DFT results

We ran r2SCAN+D3(BJ) on CClN [Imm2, no. 44] and found that its mean electron effective mass is 1.11 electron masses. We ran HSE06 on ThTeF2 [Pmmn] and found that its mean electron effective mass is 0.89 electron masses. We ran LAK on AlGa<sub>4</sub>As<sub>3</sub>Sb<sub>2</sub> [Imm2, no. 44] (at p = 0.5 GPa) and found that its mean electron effective mass is 0.08 electron masses. We ran HSE12s on B<sub>2</sub>SbAs [Cm, no. 8] (uniaxial strain ∥ [100]: +3%, transverse dimensions constant) and found that its mean electron effective mass is 0.29 electron masses. We ran r2SCAN on BaCdTiSe4 [P21/m] (remark: doubtful) and found that its mean electron effective mass is 1.67 electron masses. When InScY<sub>2</sub>N<sub>4</sub> [Cmmm, no. 65] is calculated with r2SCAN, the mean electron effective mass is 0.31 electron masses. When Zn<sub>2</sub>TlCsP<sub>2</sub> [P-3m1, no. 164] is calculated with r2SCAN, the mean electron effective mass is 0.30 electron masses. When ZrTeSe<sub>4</sub> [C2/m, no. 12] (-1.5% isotropic strain within the (100) plane) is calculated with HSE06+D3 (remark: doubtful), the mean electron effective mass is 0.19 electron masses. When Sb<sub>2</sub>Se<sub>2</sub>Te [R-3m, no. 166] (uniaxial strain ∥ [0001]: +2%, transverse dimensions constant) is calculated with rVV10 (remark: doubtful: the gap is so narrow that the bands may be inverted), the mean electron effective mass is 0.10 electron masses. When C14H18Au2Cl4N2 [C2/m] (-0.75% biaxial strain in the (001) plane) is calculated with rVV10 (remark: doubtful), the mean electron effective mass is 1.30 electron masses. We ran PBEsol on Al<sub>4</sub>Ga<sub>2</sub>P<sub>5</sub>As [Cm, no. 8] (+2% isotropic strain within the (001) plane) and found that its mean electron effective mass is 0.36 electron masses. When TlRbSn2O3 [R-3m] is calculated with BEEF-vdW, the mean electron effective mass is 0.49 electron masses.